DFT results

B3LYP-D4/C-PCM with no outer waters gives aqueous [Ga(C2O4)2(H2O)2]⁻ (octahedral, singlet, ligand bound by 4 carboxyl O; ligand, in any protonation state: oxalate) a bond distance from gallium to the nearest carboxyl oxygen of the ligand of 1.956 Å, a length of the longest gallium–carboxyl oxygen bond of 1.976 Å, a d_min(Ga–OH2) of 2.050 Å and a d_max(Ga–OH2) of 2.069 Å.